When SnCd2SiAs4 in I-4, tetragonal is calculated with r2SCAN meta-GGA, the formation energy from the elements is -0.20 eV atom⁻¹.
We ran r2SCAN meta-GGA on Bi3Ca4 in I-43d, cubic and found that its formation energy from the elements is -1.02 eV atom⁻¹.
When Ta2Fe4O9 in Cc, monoclinic is calculated with r2SCAN+U, the formation energy from the elements is -2.29 eV atom⁻¹.
We ran r2SCAN+rVV10 on LiMgVO4 in Cmcm and found that its formation energy from the elements is -2.77 eV atom⁻¹.
We ran r2SCAN+rVV10 on ZnScY in P4/nmm, tetragonal and found that its formation energy from the elements is -0.25 eV atom⁻¹.
We ran r2SCAN meta-GGA on Gd3CuO6 in P-1 and found that its formation energy from the elements is -2.97 eV atom⁻¹.
We ran r2SCAN meta-GGA on anhydrite (calcium sulfate) and found that its formation energy from the elements is -2.39 eV atom⁻¹. In experiments on it, the formation enthalpy is -1432.7 kJ/mol (298 K).
We ran r2SCAN meta-GGA on LaNiCd in Cmcm and found that its formation energy from the elements is -0.33 eV atom⁻¹.
When AgBaO2 in P4/mmm, tetragonal is calculated with r2SCAN meta-GGA, the formation energy from the elements is -1.62 eV atom⁻¹.
When Mg2GeO4 in P4122 (no spin) is calculated with r2SCAN meta-GGA, the formation energy from the elements is -2.54 eV atom⁻¹.
We ran r2SCAN meta-GGA on SnMo3Nb3Ge in R3, rhombohedral and found that its formation energy from the elements is -0.23 eV atom⁻¹.
When ammonium bromide (NH4Br) in P-43m, cubic is calculated with optB86b-vdW, the formation energy from the elements is -0.54 eV atom⁻¹. Measurements on NH4Br (solid, Pm-3m) find a formation enthalpy of -270.8 kJ/mol (298 K).